crystal & space group & system & theory & remark & result \\
\hline
SrYLuF8 & C2, no. 5 & - & GGA-PBEsol & - & calculated electronic band gap 6.7 eV \\
Sn2Ge3Te5 & Cm, no. 8 & neutral interstitial Cu atom, 40-atom supercell, referenced to the pure elements & LAK & doubtful: it includes the strain energy of another functional's geometry & ΔEf 1.6 eV \\
Zr2VS4Te2 & Cm & neutral Li interstitial, 27-atom cell, from the pure elements & HSE06+D3(BJ) & doubtful: it includes the strain energy of another functional's geometry & ΔEf -2.9 eV \\
La4Ag3Sn & I4/mmm, no. 139 & (100)-oriented surface, thickness t = 10.8 Å & r2SCAN meta-GGA & - & WF 3.0 eV \\